| crystal | system | functional | remark | C_Q(¹¹⁵In) [MHz] |
|---|---|---|---|---|
| amorphous InGaZnO4 generated with a cooling rate of 3 K/ps | In atom (bonded to 5 O; to 6 O without the defect; 2.48 Å from the defect) at interstitial H (charge -1; as a hydroxyl; nearest metals Zn at 2.3 Å, Ga at 2.3 Å, In at 2.5 Å, Ga at 2.8 Å and In at 2.8 Å) | LAK on r2SCAN geometries | such values missed their lab check, which had only other elements; a learned potential made the glass; it may ionize in a larger cell; metals trap two of the electrons, and in HSE06 such forms are almost never as stable as charge +1 | -138 |